## amorphous InGaZnO4 of low density (4.75 g/cm³), In atom (with a share of the trapped electrons; neighbours O at 2.07, 2.30 and 2.31 Å; nearest metal In at 2.80 Å; 1.41 Å from the defect) at an O vacancy holding one H (charge -1; as H on metal; the missing O was bonded to 2 In and 1 Zn; nearest metals In at 1.4 Å, In at 2.4 Å, Zn at 2.6 Å, Ga at 3.1 Å and In at 3.7 Å)
r²SCAN results
remark: a learned potential made the glass; metals trap two of the electrons, and in HSE06 such forms are almost never as stable as charge +1
gain of s electrons in the atom's sphere (relative to the same atom without the defect): 0.20

## *HCO → *CH + *O on NbSi₂(101̄2) (Si-terminated)
harmonic transition-state theory on r2SCAN+rVV10//rev-vdW-DF2 results
remark: the same calculation in rev-vdW-DF2 missed its lab check on barriers
log10 of the forward rate constant in s⁻¹ (200 °C): 9.8
log10 of the forward rate constant in s⁻¹ (300 °C): 10.4
log10 of the forward rate constant in s⁻¹ (400 °C): 10.8

## amorphous Si4O5N2, reaction Si-O + HF → Si-F + H-O of one molecule with one Si-O bond, at one 1.64 Å bond picked for a low transition state, with the attacked Si bonded to 3 O and 1 N, and the leaving O to 2 Si at an angle of 125° to the bond
PBE0-D3(BJ) on r2SCAN+rVV10 geometries results
remark: a learned potential made the glass
theoretical gap of the cell at Γ (before the molecule comes): 6.07 eV
theoretical gap of the cell at Γ (with the molecule beside it, before it reacts): 6.11 eV

## CoCp2 adsorbed on a free monolayer of MoS2, with one top S in 16 missing, coverage 0.72 × 10¹⁴ cm⁻², molecular state
r2SCAN+rVV10 results
remark: the gap nearly closes, so it's sensitive to the cell and method
shortest nonbonded distance from adsorbate H to surface Mo: 3.20 Å
largest change in Co-C bond length on adsorption: -0.091 Å
largest change in C-C bond length on adsorption: 0.024 Å

## Co(tmeda) adsorbed on Co(0001), tmeda: tetramethylethylenediamine
r2SCAN+rVV10//rev-vdW-DF2 results
remark: the same calculation in rev-vdW-DF2 missed its lab check
formation energy (against Co(s), CH4(g), NH3(g) and H2(g)): 4.80 eV

## bare copper(111), inhibitor layer of phenylphosphonic acid (bound by PhPO3H2 → PC6H6O3* + ½ H2), in-plane cell area 1.48 nm²
RPBE//r2SCAN+rVV10 results
remark: r2SCAN+rVV10 missed its lab check on layers' densities and losses
reaction energy per added molecule (from 0 to 0.7 per nm²): 0.58 eV
reaction energy per added molecule (from 0.7 to 1.3 per nm²): 0.43 eV
reaction energy per added molecule (from 1.3 to 2 per nm²): 0.07 eV
reaction energy per added molecule (from 2 to 2.7 per nm²): 0.59 eV
reaction energy per added molecule (from 2.7 to 3.4 per nm²): -0.53 eV
reaction energy per added molecule (from 3.4 to 4 per nm²): 0.21 eV

## the reaction BHCl2* → BHCl* + Cl* on Mo(110)
r2SCAN+rVV10//rev-vdW-DF2 results
remark: the same calculation in rev-vdW-DF2 missed its lab check
activation barrier from the adsorbed reactant: 0.03 eV
energy of the transition state relative to the gas-phase reactant: -2.61 eV

## cubic BAs, Al_B, charge state 0, defect concentration 1×10²⁰ cm⁻³, T = 300 K, within the RTA
r2SCAN + T-matrix and Boltzmann transport results
remark: this method missed its lab check
phonon frequency (below which 50% of the heat is carried): 3.4 THz
phonon mean free path (below which 50% of the heat is carried): 260 nm

## pristine TiN(100), reaction Ru(C6H6)(chd) → Ru(chd)* + C6H6* (Ru(C6H6)(chd) = (benzene)(1,3-cyclohexadiene)ruthenium) at a full inhibitor layer of acetylacetone (enol) (bound by Hacac → C5H7O2* + ½ H2; 3.4 per nm²), 1.78 nm² slab cell, gas phase at 10 Pa
transition-state theory on rev-vdW-DF2//r2SCAN+rVV10 results
remark: not checked against measurements; a structure isn't fully relaxed; a surface atom is drawn up, over an unknown barrier; from a constrained structure, not a true saddle; its electronic state is in doubt; with estimated vibrations
log10 of the rate constant of the reaction from the adsorbed state in s⁻¹ (250 °C): -47.3

## Si₂N₂O (Cmc2₁, No. 36), Va_N–C_N pair, charge +3, spin 1/2, about C1 symmetry, nucleus: O with 2 Si at 1.62 to 1.63 Å, 2.79 Å from the atom with the most spin
r2SCAN on HSE06 geometries results
remark: in a test radical the isotropic part was over 25% off the all-electron value
isotropic ¹⁷O hyperfine coupling a: -6.36 MHz
axial ¹⁷O hyperfine coupling b (A∥ = a + 2b): -4.96 MHz

## an adlayer of CH on Si-terminated tetragonal MoSi2(112), 1.24 nm² cell
r2SCAN+rVV10//rev-vdW-DF2 results
remark: not checked against measurements; the surface itself rearranges
mean formation energy per adsorbate (4.8 per nm², against CH4(g) and H2(g)): 1.12 eV
mean formation energy per adsorbate (6.5 per nm², against CH4(g) and H2(g)): 1.17 eV
mean formation energy per adsorbate (8.1 per nm², against CH4(g) and H2(g)): 1.22 eV
mean formation energy per adsorbate (10.5 per nm², against CH4(g) and H2(g)): 1.42 eV
mean formation energy per adsorbate (12.1 per nm², against CH4(g) and H2(g)): 1.62 eV

## an O vacancy near the interface of Hf0.5Zr0.5O2/SiO2 on Si(001), 0.9 Å into the amorphous Hf0.5Zr0.5O2 from interface 3, the second interface of SiO2 with Hf0.5Zr0.5O2, at a site bonded to 1 Si + 2 Zr
HSE results
remark: one site in one model; the glass itself may hold the carrier; includes a wider rearrangement of the stack; not converged with the cell's size; a lower structure may be missing; this method missed its lab check
transition level above valence band of Si (+2/0): 0.69 eV
transition level below conduction band of Si (+2/0): 0.43 eV
transition level above valence band of amorphous Hf0.5Zr0.5O2 (+2/0): 3.97 eV
transition level below conduction band of amorphous Hf0.5Zr0.5O2 (+2/0): 1.34 eV
transition level above valence band of amorphous SiO2 (+2/0): 4.55 eV
transition level below conduction band of amorphous SiO2 (+2/0): 2.92 eV

## NH₃/β-Si₃N₄(0001) with 6.0 OH and 6.0 NH per nm², coverage 0.67 × 10¹⁴ cm⁻², molecular state
HSE06-D3//r2SCAN+rVV10 results
remark: not checked against measurements; the surface is metastable, as it has a lower form
adsorption energy (negative if bound): -0.67 eV

## gas-phase reaction Li(Me-amd) + H2O → Li(OH) + HMe-amd, Me-amd: N,N'-dimethylacetamidinato
ωB97M-V//PBE0-D3(BJ) results
remark: not checked against measurements; the saddle lies below the separated products; the reactants first form a complex; the barrier from the reactants' complex may be much higher
activation enthalpy at 298 K (one step, from separated reactants): -65.5 kJ/mol
Gibbs energy of activation at 298 K and 1 bar (one step, from separated reactants): -21 kJ/mol
Gibbs energy of activation at 500 K and 1 bar (one step, from separated reactants): 10 kJ/mol
Gibbs energy of activation at 700 K and 1 bar (one step, from separated reactants): 41 kJ/mol

## Si0.5Ge0.5(100)-(2×1), with one H on each dimer atom versus amorphous SiO2 with 4.1 OH per nm², initial uptake of HfCl4 after the inhibitor (dimethylamino)trimethylsilane (100 Pa; a layer with a one-molecule gap in each cell wherever it stays), precursor partial pressure 10 Pa
transition-state theory on rev-vdW-DF2//r2SCAN+rVV10 (no better than guessing on published processes) results
remark: this method missed its lab check on sticking probabilities; first steps on ideal surfaces, not a film's selectivity; one patch of a glass that a learned potential made; the limits are for a further step that takes 1 s or no time; the slab has a lower form; this approach missed its lab check on selectivity; uptake on SiO2 may be too high
lower limit of log10 of the uptake rate on H-terminated SiGe over that on SiO2 (150 °C): -12.1
lower limit of log10 of the uptake rate on H-terminated SiGe over that on SiO2 (250 °C): -9.5
upper limit of log10 of the uptake rate on H-terminated SiGe over that on SiO2 (150 °C): -9.6
upper limit of log10 of the uptake rate on H-terminated SiGe over that on SiO2 (250 °C): -7.7

## gas-phase ligand exchange between CuCl and Al(C₂H₅)₃ to form Cu(C₂H₅) and Al(C₂H₅)₂Cl
transition-state theory with Eckart tunneling on r2SCAN-D4//ωB97X-D3(BJ) results
remark: not checked against measurements; in ωB97M-V at 300 °C it's limited by collisions, so only an upper bound; overstated, as the saddle lies below the reactants; the pair may be trapped as a complex
log10 of the rate constant in cm³ molecule⁻¹ s⁻¹ (100 °C, high-pressure limit): -9.5
log10 of the rate constant in cm³ molecule⁻¹ s⁻¹ (200 °C, high-pressure limit): -9.5
log10 of the rate constant in cm³ molecule⁻¹ s⁻¹ (300 °C, high-pressure limit): -9.4
log10 of the rate constant in cm³ molecule⁻¹ s⁻¹ (400 °C, high-pressure limit): -9.4

## clean (0001) surface of ruthenium, band of the in-plane vibration of H bonded to three Ru (the higher in wavenumber of 2 such; one mode per cell) at the reacting site before the step OMe* + H* → MeOH (earlier: MeOH dissociates at a bond to H), 1.0 nm² per periodic cell
GGA-PBEsol results
remark: such values missed their lab check in r2SCAN+rVV10
harmonic wavenumber: 841 cm-1

## monoclinic HfO₂ (P2₁/c, No. 14), Auᵢ, spin-polarized, total moment 0 μB at charge state +1 and 1 μB at charge state 0
HISS results
remark: one charge is never the lowest (negative U); the host also self-traps holes; such values missed their lab check
emission width at 0 K (hole capture at charge 0): 0.53 eV

## wet-etch reaction in which aqueous OH⁻ breaks the Si-Si bond of silicon modeled as a Si(OH)F₂-SiH₃ cluster, 3 additional explicit H₂O, etchant at 1 mol L⁻¹, associative reaction path
r2SCAN-D4/SMD//B3LYP-D4 results
remark: this method missed its lab check
Gibbs energy of the reactant complex relative to the separated reactants (25 °C): -35.4 kJ/mol
Gibbs energy of the first transition state relative to the separated reactants (Si-O forms and 2 H transfers, 25 °C): 11.3 kJ/mol
Gibbs energy of the intermediate relative to the separated reactants (adduct, 25 °C): -49.1 kJ/mol
Gibbs energy of the second transition state relative to the separated reactants (Si-Si breaks and H transfer, 25 °C): 0.6 kJ/mol
Gibbs energy of the product complex relative to the separated reactants (25 °C): -157.2 kJ/mol

## the first intermediate in the aqueous cleavage of the Ga-P bond of Ga(OH)2(H2O)-PH2 (a cluster model of GaP) by HCl, 3 further explicit waters, etchant at 1 mol/L, its parts already together, a path on which the metal first binds the new group; at this point: with the bond whole and a new group other than water on the metal
B3LYP-D4/C-PCM results
Ga-P distance (bond to the leaving group): 2.331 Å
Ga-Cl distance (new bond): 2.245 Å
angle between the new bond and the bond to the leaving group: 116 degrees

## gas-phase silylation Pt(CH3)3Cp + Si2H6 → Pt(SiH3)(CH3)2Cp + SiH3CH3
ωB97X-D3(BJ) results
reaction entropy at 298 K and 1 bar: -9.4 J/(mol K)
zero-point contribution to the reaction enthalpy: 2.1 kJ/mol

## the gas-phase dissociative ionization e⁻ + CF3NO → CF3 + NO⁺ + 2 e⁻, parent molecule: trifluoronitrosomethane
ωB97M-V//ωB97X-D3(BJ) results
thermochemical threshold energy at 0 K: 11.09 eV

## ion-pair production in the gas phase (e + MoCl(NH₂) → MoCl⁺ + NH₂⁻ + e)
PBE0-D3(BJ)//ωB97X-D3(BJ) results
remark: not checked against measurements
thermochemical threshold energy at 0 K: 10.91 eV

## m-HfO₂(001) on a-SiO₂, Hf atom (bonded to 2 H at 2.02 Å and 6 O at 2.10 to 2.40 Å; bonded to the added H; 1.4 Å into the monoclinic HfO2 from the interface) at an O vacancy with added 2 H (charge 0; 1.2 Å into the monoclinic HfO2 from the interface) in a stack
HSE06 ΔSCF results
remark: atoms' shifts narrowly missed their lab check; one small model of the interface; the frozen core made Hf's shifts 21% too large in test molecules
core-level Hf 4f binding-energy shift (relative to the mean line inside the monoclinic HfO2 without the defect): 0.57 eV